Calculated properties

r2SCAN ΔSCF gives an O atom (neighbours In at 2.18 Å (which has 5 O), In at 2.20 Å (6 O), In at 2.22 Å (5 O), In at 2.40 Å (6 O); 2.4 Å from the defect) at an O vacancy holding one H (charge +1; as H on metal; the missing O was bonded to 4 In; nearest metals In at 2.0 Å, In at 2.4 Å, In at 2.5 Å, In at 2.6 Å and In at 3.2 Å) in amorphous indium gallium oxide with an atomic In:Ga ratio of 3:1 (remark: not checked against measurements; a learned potential made the glass; without the cell's charged background, about 0.2 eV higher per unit of positive charge) an O 1s BE shift vs. mean O BE of the defect-free film of -0.12 eV.

HSE06 ΔSCF on r2SCAN+rVV10 geometries gives an O atom (bonded to C and Hf; one of 4 alike) of intact adsorbed Hf(OiPr)4 on (0001)-oriented α-Al2O3 with its surface hydroxylated to 15.3 bridging OH per nm² (at a coverage of 0.73/nm²) (remark: not checked against measurements) a core-level O 1s binding-energy shift (relative to O bonded to C and Hf in gaseous Hf(OiPr)4) of -0.81 eV.

HSE06 ΔSCF gives an O atom (bonded to 1 Ge at 1.76 Å and 3 Hf at 2.21 to 2.60 Å; 0.9 Å into the amorphous HfO2 from the interface) in a stack of HfO2 on Ge(001) (remark: atoms' shifts narrowly missed their lab check; one small model of the interface) an O 1s binding energy shift relative to the average inside the amorphous HfO2 of 0.56 eV.

r2SCAN ΔSCF on HSE06 geometries predicts that an O atom (bonded to 3 Al at 1.76 to 1.93 Å; 5.0 Å into the amorphous Al2O3 from the interface) in a stack of amorphous Al2O3 film on a β-Ga2O3(-201) substrate (remark: atoms' shifts narrowly missed their lab check; one small model of the interface; the glass has partly ordered; includes this model's interface dipole) has an O 1s BE shift vs. the mean BE inside β-Ga2O3 of 0.11 eV.

LAK ΔSCF on r2SCAN geometries gives an O atom (neighbours Ga at 2.00 Å (which has 5 O), In at 2.08 Å (6 O), Ga at 2.14 Å (6 O), In at 2.19 Å (6 O)) in amorphous indium gallium oxide with an atomic In:Ga ratio of 2:1 (defect-free, melt-quenched sample 2) (remark: not checked against measurements; a learned potential made the glass) an O 1s BE shift vs. mean O BE of the defect-free film of 0.29 eV.

PBEsol ΔSCF on r2SCAN geometries predicts that O_{C}-O_{C} in 4H-silicon carbide (4H polytype, charge +2, on the C site with 4 Si at 1.88 to 1.90 Å, atom: O with 3 Si at 1.80 to 1.83 Å, part of the defect) (remark: such values missed their lab check) has an O 1s binding energy minus that of oxygen substituting for carbon in charge state +2 of -0.54 eV.

HSE06 ΔSCF predicts that an O atom (bonded to 2 Si at 1.63 to 1.64 Å with an angle of 145°; 4.1 Å from the defect's centre; 0.1 Å into the Si from the interface) at a Si dangling bond (backed by three Si) (charge +1; 1.0 Å into the Si from the interface) in a stack of HfSiO4 on Si(001) (remark: atoms' shifts narrowly missed their lab check; one small model of the interface; includes this model's interface dipole) has an O 1s BE shift (reference: mean peak position inside the amorphous HfSiO4, defect absent) of -0.03 eV.

r2SCAN ΔSCF predicts that an O atom (neighbours In at 2.15 Å (which has 5 O), In at 2.15 Å (5 O), In at 2.18 Å (5 O), In at 2.41 Å (5 O)) in amorphous In2O3 (a-In2O3) (defect-free, melt-quenched sample 2) (remark: not checked against measurements; a learned potential made the glass) has an O 1s BE shift vs. mean O BE of the defect-free film of 0.04 eV.

PBEsol ΔSCF on HSE06 geometries predicts that an O atom (bonded to 2 Ga at 1.87 to 1.94 Å and 2 Zn at 2.09 to 2.21 Å; 5.1 Å into the amorphous InGaZn4O7 from the interface) in a stack of amorphous HfO2 on amorphous InGaZn4O7 (remark: atoms' shifts narrowly missed their lab check; one small model of the interface) has an O 1s binding energy shift relative to the average inside the amorphous InGaZn4O7 of 1.05 eV, an O 1s binding-energy shift in the initial-state approximation, referenced to the mean line inside the amorphous InGaZn4O7 layer of 0.88 eV and a screening contribution to the O 1s binding energy shift relative to the average in the amorphous InGaZn4O7 interior of 0.17 eV.

r2SCAN ΔSCF on r2SCAN+rVV10 geometries gives a surface O atom (bonded to H and 3 La; 0.3 Å below the surface's top heavy atom; one of 10 alike) of hydroxylated hexagonal La2O3(0001), with 10.0 OH per nm² (remark: its lab check passed, but had no case like this; one of several forms of this termination; the surface is metastable, as it has a lower form; the substrate's O line converged slowly; a little less sure, as it converged slowly) a binding energy offset of the oxygen 1s photoemission peak from the substrate's own peak of 2.58 eV and an O 1s final-state shift vs. the substrate line of 1.48 eV.

HSE06 ΔSCF on r2SCAN geometries predicts that an O atom (neighbours Ga at 1.84 Å (which has 4 O), Zn at 1.99 Å (4 O), Zn at 2.04 Å (4 O); 1.84 Å from the defect) at an O vacancy holding one H (charge +1; as H on metal; the missing O was bonded to 1 In and 2 Zn; nearest metals Zn at 1.8 Å, In at 2.2 Å, Zn at 2.3 Å, In at 2.8 Å and Ga at 3.1 Å) in amorphous InGaZnO4 (cooled at 270 K/ps) (remark: not checked against measurements; a learned potential made the glass; includes a lasting rearrangement of the glass; without the cell's charged background, about 0.2 eV higher per unit of positive charge) has an O 1s BE shift vs. mean O BE of the defect-free film of 0.01 eV.

HSE06 ΔSCF gives an O atom (bonded to 2 Si at 1.67 to 1.73 Å and 1 In at 2.26 Å; 5.1 Å from the defect's centre; 1.8 Å into the amorphous SiO2 from the interface) at an O vacancy (charge 0; 0.4 Å into the amorphous SiO2 from the interface) in a stack of SiO2 on InGaZnO4 (both amorphous, model 2) (remark: atoms' shifts narrowly missed their lab check; one small model of the interface; includes a wider rearrangement of the stack; includes this model's interface dipole) an O 1s BE shift (reference: mean peak position inside the amorphous InGaZnO4, defect absent) of 2.34 eV.